First-principles data

BaTiO3 (space group P4mm, tetragonal), tetragonal perovskite, pulled along [111] with every other stress component zero by DFT-r2SCAN (remark: in r2SCAN the structure is unstable, or nearly so, even before it's strained) → tensile stress (true) at 1% extension 1.15 GPa, tensile stress (true) at 1.38% extension 2.02 GPa, tensile stress (true) at 1.75% extension 2.80 GPa, tensile stress (true) at 2.5% extension 4.28 GPa, tensile stress (true) at 5% extension 8.35 GPa, tensile stress (true) at 7.5% extension 11.3 GPa
KTaO3 (space group Pm-3m), cubic perovskite structure, in tension along [110], other stresses relaxed by DFT-r2SCAN (remark: run without spin, though a magnetic state lies lower at the highest stress; past the first instability in r2SCAN) → tensile stress (true) at 45% extension 60.7 GPa
TiB2 (space group P6/mmm, hexagonal), AlB2-type crystal, [2-1-10] tensile test, cell otherwise free to relax by DFT-r2SCAN → tensile stress (true) at 15% extension 64.0 GPa, tensile stress (true) at 17.5% extension 68.7 GPa
InAs (space group F-43m, cubic), stretched along [100] with all other stress components relaxed to a constant 2 GPa hydrostatic tension, stress and strain in excess of their hydrostatic values by DFT-PBEsol → tensile stress (true) at 1% extension 0.48 GPa, tensile stress (true) at 2.5% extension 1.21 GPa, tensile stress (true) at 5% extension 2.53 GPa, tensile stress (true) at 7.5% extension 3.89 GPa, tensile stress (true) at 10% extension 5.25 GPa, tensile stress (true) at 12.5% extension 6.60 GPa